| Crystal | Space group | System | Method | Remark | Seebeck coefficient at 300 K (doping 1e+18 per cm³) [μV/K] | Seebeck coefficient at 300 K (doping 1e+19 per cm³) [μV/K] | Seebeck coefficient at 300 K (doping 1e+20 per cm³) [μV/K] | Seebeck coefficient at 300 K (doping 1e+21 per cm³) [μV/K] |
|---|---|---|---|---|---|---|---|---|
| BiCaO3 | R3, no. 146 | conduction-band electrons | HSE06 + SOC | The electrons are so heavy that they may hop rather than move in bands, which the calculation assumes | -772 | -574 | -376 | -180 |